formula  space group  case  functional  remark  ΔE_sub [eV]
Nb8Fe2PdSb4  C2  Hf_Nb center, 1 in 16  rev-vdW-DF2  doubtful: it includes the strain energy of another functional's geometry  -0.41
HfZrSbAs  P63mc  Ta_Zr center, 1 in 8  r2SCAN+SOC  doubtful: it includes the strain energy of another functional's geometry  2.17
Ca2Mg3Ga  R-3m  In_Ga center, 1 in 4  r2SCAN meta-GGA  -  -0.29
Ag2HgGeSSe3  Cm  Sn_Ge center, 1 in 4  r2SCAN meta-GGA  -  -0.25
BaSi2  R-3m  Sr_Ba center, 1 in 8  HSE06 hybrid DFT  doubtful: it includes the strain energy of another functional's geometry  -0.03
perovskite ZnGeO3  Pnma  P_O center (4-fold site), 1 in 24  DFT (PBEsol)  -  6.21
La2Pd3CuAl4  P-4m2  Ni_Pd center (4-fold site), 1 in 12  HSE06 hybrid DFT  doubtful: it includes the strain energy of another functional's geometry  1.12
Ti4Ag3  I4/mmm  Hf substituting for Ti (site 1 of 2), 1 in 20  optB88-vdW  doubtful: it includes the strain energy of another functional's geometry  0.04
Zr3IrGa5  P31m  Al_Ga center (12-fold site), 1 in 15  PET-OMAD-S (machine-learned potential)  -  -0.23
SrAgBiSe3  P21/m  Sb_Bi center, 1 in 4  HSE06 hybrid DFT  -  0.48
K2PbHgCl6  R3  Ba substituting for K (site 2 of 2), 1 in 6  optB88-vdW  doubtful: it includes the strain energy of another functional's geometry  -2.12
body-centered cubic V  -  Pb_V center, 1 in 54  DFT (PBEsol)  doubtful  0.59
Sc5GaN6  Pmmm  O_N center (site 2 of 4), 1 in 24  N12  doubtful: it includes the strain energy of another functional's geometry  -3.40
Si2N2O  Cmc21  Mn substituting for Si, 1 in 16  HSE06 hybrid DFT  -  4.94
MoRuCoSi3  R3m  W_Mo center (4-fold site), 1 in 6  HSE06 hybrid DFT  -  0.33
Na2CdBr4  Cmmm  Pb_Na center, 1 in 8  r2SCAN meta-GGA  -  3.73
Ca2Ru3O8  P1  V substituting for Ru (site 2 of 3), 1 in 6  r2SCAN meta-GGA  -  -5.11
RuO3  P6322  Cl_O center, 1 in 18  r2SCAN+rVV10  doubtful: it includes the strain energy of another functional's geometry  0.84
WRh3  P63/mmc  Sn_W center, 1 in 6  DFT (PBEsol)  -  0.04
BaCa2Mg2In2  R-3m  Pb_In center, 1 in 8  PBEsol+D3(BJ)  doubtful: it includes the strain energy of another functional's geometry  -0.49
ordered In0.125Al0.875N  Pm  P_N center (site 2 of 8), 1 in 16  DFT (PBEsol)  -  3.12
Cr  Pm-3n  Sb_Cr center (14-fold site), 1 in 32  HSE06 hybrid DFT  doubtful: it includes the strain energy of another functional's geometry  1.37
Mg3Zn5Se4Te4  Pm  Li_Zn center (site 1 of 5), 1 in 10  r2SCAN meta-GGA  -  -0.01
beta-Mn-type Mo3Al2C  -  In_Al center, 1 in 8  PET-MAD-S 1.6 (machine-learned potential)  -  1.55
Sc3Pd2  R-3  Lu_Sc center (10-fold site), 1 in 18  HSE06 hybrid DFT  -  0.03
antiperovskite Co3PdN  -  Cu_Pd center, 1 in 8  DFT (PBEsol)  -  0.11
Y2InAlN4  Pm  Pb_Al center, 1 in 4  BLYP  doubtful: it includes the strain energy of another functional's geometry  3.76
Cd3AsI3  Pm  Al substituting for Cd (site 3 of 3), 1 in 12  DFT (PBEsol)  -  0.64
ZrFe3B2  P6/mmm  Cu substituting for Fe, 1 in 18  r2SCAN+rVV10  doubtful: it includes the strain energy of another functional's geometry  0.89
Y2PdAs2  P63mc  Pt substituting for Pd, 1 in 8  r2SCAN-L  doubtful: it includes the strain energy of another functional's geometry  -0.17
K3Ag2F7  Ccce  Zn_Ag center, 1 in 4  DFT (PBEsol)  -  -3.42
Cd4Hg2SSe5  R3  Al_Hg center (site 1 of 2), 1 in 4  PET-OMAD-S (machine-learned potential)  -  -1.11